According to r2SCAN+rVV10//rev-vdW-DF2, Ir(CH2CHCHCH)/Ir(100) (remark: the same calculation in rev-vdW-DF2 missed its lab check) has an energy of formation from Ir(s), CH4(g) and H2(g) of 3.37 eV.
At the r2SCAN+rVV10 level, the clean InP(110) surface with an adsorbed Pd_2 cluster (lowest-energy configuration found, surface reaction allowed) (remark: this method missed its lab check; an atom lies within the surface; it reacts with the surface, and a lower structure may well be missing) shows a binding energy per atom relative to free atoms (positive = bound) of 4.01 eV.
According to PBEsol on r2SCAN geometries, an extra Li atom in amorphous Cu50Zr50 (relaxed from the largest voids, mean over sites) (remark: not checked against measurements; a learned potential made the glass) has a solution energy with respect to elemental bulk Li of 0.74 eV and a solution energy at the transition state of the lowest-barrier hop (bulk Li reference) of 1.41 eV.
At the r2SCAN-D4/SMD//B3LYP-D4 level, the breaking of the Sn-O bond in a cluster model of SnO2, Sn(OH)2F-OSn(OH)3, on reaction with HCl in the aqueous phase (extra explicit H2O: 3, etchant: 1 mol/L, preassociated, pathway: metal binds incoming ligand first) (remark: this method missed its lab check; includes the metal's uptake of water; the metal may hold too few waters; forms with a further bridge, which can be much lower, were left out) shows a complexation free energy at 25 °C (reactant complex minus separated reactants) of -104.1 kJ mol⁻¹, a Gibbs free energy of the first transition state (Sn-Cl bond formation) relative to the separated reactants at 25 °C of -88.3 kJ mol⁻¹, an intermediate free energy referenced to the free reactants (bond not yet broken, entering group other than water bonded to the metal, 25 °C) of -152.3 kJ mol⁻¹, a ΔG_TS2 relative to the free reactants (Sn-O breaking, T = 25 °C) of -103.9 kJ mol⁻¹ and a Gibbs free energy of the product complex relative to the separated reactants at 25 °C of -122.7 kJ mol⁻¹.
At the PBEsol on HSE06 geometries level, Hf incorporated on the Si sublattice next to C incorporated on the Si sublattice in beta-Si3N4 (space group No. 176) (charge -3, spin 1/2, about C1 symmetry, nucleus: Hf with 5 N at 2.03 to 2.32 Å, part of the defect, 3.17 Å from the atom with the most spin) (remark: the isotropic part lacks core polarization) shows an isotropic hyperfine coupling constant of ¹⁷⁷Hf of -2.01 MHz and a dipolar ¹⁷⁷Hf hyperfine coupling constant T (A∥ = a_iso + 2T) of 6.66 MHz.
At the RPBE level, titanium diffusion along the Σ11 (332)[1-10] symmetric tilt grain boundary in face-centered cubic aluminum (remark: the same calculation in r2SCAN missed its lab check) shows an activation energy for diffusion along [1-10] (including any defect formation energy) of 1.31 eV and an activation energy for diffusion along [11-3] (including any defect formation energy) of 1.90 eV.
According to r2SCAN, an O atom (bonded to 4 Zn; 3.64 Å from the defect) at interstitial H (charge -1; as a hydroxyl; nearest metals Zn at 2.4 Å, Zn at 2.6 Å, Zn at 2.6 Å, Zn at 2.6 Å and Zn at 2.7 Å) in amorphous Ga-Zn oxide (Ga:Zn = 1:2) (remark: not checked against measurements; a learned potential made the glass; metals trap two of the electrons, and in HSE06 such forms are almost never as stable as charge +1; includes a lasting rearrangement of the glass; without the cell's charged background, about 0.2 eV higher per unit of positive charge; with the core hole its sign may differ) has an initial-state oxygen 1s core-electron binding energy minus its mean value in the film without defects of 0.00 eV and an O 1s binding energy shift without final-state effects, relative to the same atom in the absence of the defect of 0.00 eV.
According to r2SCAN, a Na interstitial defect next to Hf incorporated on the Si sublattice in low quartz (SiO2) (total magnetic moment 1 μB for q = 0 and 0 μB for q = -1) (remark: one charge is never the lowest (negative U); this method missed its lab check) has a (0/-1) charge transition level above the VBM of 5.01 eV and a (0/-1) charge transition level below the CBM of 1.60 eV.
At the LDA level, layered hexagonal ZnO co-doped with 8.33 cat% Na and 8.33 cat% Sc, held flat (σ = 0, single SQS configuration, Zn40Na4Sc4O48) (remark: the same calculation in HSE06 missed its lab check) shows a theoretical E_g (counting any defect levels) of 1.1 eV.
At the rev-vdW-DF2//r2SCAN+rVV10 level, the reaction Si-H* + W(NtBu)2(NMe2)2 → Si-NMe2* + WH(NtBu)2(NMe2) (ligand's swap with surface hydrogen) on Si(100)-(2×1), with one H on each dimer atom (1.18 nm² cell) (remark: not checked against measurements) shows a ΔE‡ relative to the adsorbed reactants of 0.91 eV, an E(TS) − E(separated reactants) of 0.16 eV, a ΔE‡_rev (adsorbed products → TS) of 0.65 eV and an overall ΔE‡ including the desorption step (greatest rise from any state to any that follows it) of 0.91 eV.
At the r2SCAN level, a Ge dangling bond (backed by two Ge and one Si) with added F near the interface of SiO2 on relaxed Si0.25Ge0.75(001) (0.5 Å into the Si0.25Ge0.75 from interface 2) (remark: one site in one model; the site was built around H, so may be tight; a lower structure may be missing; not checked against measurements) shows a F dissociation energy to an interstitial site 8.6 Å into Si0.25Ge0.75, E_F at E_V of Si0.25Ge0.75 (positive if bound) of 2.02 eV, a binding energy (positive if bound) relative to interstitial F 8.6 Å into the Si0.25Ge0.75, Fermi level at mid-gap of Si0.25Ge0.75 of 1.55 eV and a binding energy (positive if bound) relative to interstitial F 8.6 Å into the Si0.25Ge0.75, Fermi level at the CBM of Si0.25Ge0.75 of 1.07 eV.
According to HSE06, Co incorporated on the Sn sublattice in tetragonal rutile SnO2 (charge +1, spin 1, about C2v symmetry, nucleus: Co with 6 O at 1.81 to 1.99 Å, part of the defect and with the most spin) (remark: not checked against measurements; the ground state is unsure) has an e²Qq/h (⁵⁹Co) of -134 MHz and a quadrupolar asymmetry parameter η_Q of 0.43.
At the PBEsol at r2SCAN's lattice level, Al on Ga's site next to interstitial N in wurtzite GaN (space group P63mc) (charge 0, C1 symmetry, local vibrational mode: the 2nd highest of 6, shared by the defect's Al and N) shows a harmonic vibrational wavenumber of 794 cm-1.
According to G0W0@ωB97X-D3(BJ)//ωB97X-D3(BJ), gaseous Ga(tBu) (name: (tert-butyl)gallium) has an E_B of occupied level 1 (numbered from the HOMO, degenerate levels grouped) of 7.3 eV.
At the HSE06//r2SCAN+rVV10 level, a single Y adatom on diamond(111):H with every top C atom bearing one H (remark: the same calculation in r2SCAN+rVV10 missed its lab check on barriers) shows a hopping barrier along the easiest diffusion direction of 0.012 eV.
According to B3LYP-D4/C-PCM, the second transition state of Mo-O bond rupture in the wet etching of MoO3 by aqueous HF2⁻ (cluster model MoO2(OH)-OMoO2OH) (2 further explicit waters, etchant at 1 mol/L, a path on which the metal first binds the new group; at this point: Mo-F forms and H transfer) has a length of the Mo–O bond to the leaving group of 1.933 Å, a modulus of the imaginary frequency ω_i of 274 cm-1, an interatomic distance r(Mo-F) for the developing bond of 2.473 Å and an angle between the forming bond and the leaving-group bond of 82 degrees.